Calculated properties

At the r²SCAN level, the Si_2Ge≡Ge• dangling bond with added F, near the SiO<sub>2</sub>/relaxed Si<sub>0.5</sub>Ge<sub>0.5</sub>(001) interface (d<sub>int</sub> = 0.9 Å (in Si<sub>0.5</sub>Ge<sub>0.5</sub>, from interface #1)) (remark: one site in one model; the site was built around H, so may be tight; a lower structure may be missing; not checked against measurements) shows a reaction energy ΔE of passivation by atom exchange with F<sub>2</sub> molecules, for a Fermi level in the middle of the Si<sub>0.5</sub>Ge<sub>0.5</sub> band gap (ΔE < 0 if exothermic) of -3.96 eV and a reaction energy for defect + HF → passivated defect + 1/2 H<sub>2</sub> (negative if exothermic), Fermi level at midgap of Si<sub>0.5</sub>Ge<sub>0.5</sub> of -1.14 eV.
According to r2SCAN+rVV10//rev-vdW-DF2, SiCl<sub>3</sub>I* → SiCl<sub>2</sub>I* + Cl* on the Si/Ti-terminated C54-TiSi<sub>2</sub>(131) surface (lattice parameters a < b < c) (remark: not checked against measurements; an adsorbate has partly split) has a reaction energy for separately adsorbed reactants and products of -1.57 eV.